| crystal | case | method | remark | result |
|---|---|---|---|---|
| perovskite polymorph of SrTiO₃ | (110) film clamped to the lattice of SrIrO3, space group Cc, pseudocubic axes a ≤ b, single domain at 0 K and fixed strain | r2SCAN+rVV10 with PBEsol's Born charges and ε∞ | this method missed its lab check; seems to include a switch that may be irreversible; the cell is polar, so this may be a frozen ferroelectric's response; its symmetry isn't settled; omits the quantum motion that keeps real SrTiO3 non-polar | effective dielectric constant perpendicular to the film plane over a ±1 MV/cm field range 265; out-of-plane polarization change ΔP⊥ under a field of 1 MV/cm applied in the stiffer sense 14.56 μC cm⁻²; out-of-plane energy storage density at 1 MV/cm (stiffer polarity) 5.40 J/cm³ |
| RP-phase Sr₄Ti₃O₁₀ | (001) film at +2% biaxial strain, space group Aea2, the ideal Ruddlesden-Popper cell's axes a ≤ b, single domain at 0 K and fixed strain | PBEsol | the same calculation in r2SCAN+rVV10 missed its lab check; the cell is polar, so this may be a frozen ferroelectric's response | effective dielectric constant perpendicular to the film plane over a ±1 MV/cm field range 30.4; out-of-plane polarization change ΔP⊥ under an applied field of 1 MV/cm 2.61 μC cm⁻²; out-of-plane energy storage density at 1 MV/cm 1.30 J/cm³ |
| perovskite SrTiO3 with 1 Ba for Sr in 4 formula units | (001) film at -2% biaxial strain, space group Cmm2, pseudocubic axes a ≤ b, single domain at 0 K and fixed strain | PBEsol | the same calculation in r2SCAN+rVV10 missed its lab check; for one orientation of the dopants; the cell is polar, so this may be a frozen ferroelectric's response; omits the quantum motion that keeps real SrTiO3 non-polar | effective dielectric constant perpendicular to the film plane over a ±1 MV/cm field range 51.3; out-of-plane polarization change ΔP⊥ under a field of 1 MV/cm applied in the stiffer sense 4.38 μC cm⁻²; out-of-plane energy storage density at 1 MV/cm (stiffer polarity) 2.21 J/cm³ |
| perovskite polymorph of LaYbO₃ | monodomain Pnma crystal, T = 0 K, strain clamped at the stress-free state, pseudocubic axes with a ≤ b ≤ c | PBEsol | not checked against measurements | relative permittivity εr in the c direction from the D–E chord between ±1 MV/cm 39.7; ΔPc at 1 MV/cm 3.43 μC cm⁻²; volumetric capacitive energy density at 1 MV cm⁻¹ along c 1.71 J/cm³ |